DFT results

- Mg6MnAs2 (P3, trigonal): r2SCAN (remark: doubtful) energy relative to the P-62m order with 50% unlike pairs 39.15 meV/atom
- Zr6GeBi2 (P-6): MACE-MPA-0 (machine-learned potential) energy relative to the P-62m order with 50% unlike pairs 91.75 meV/atom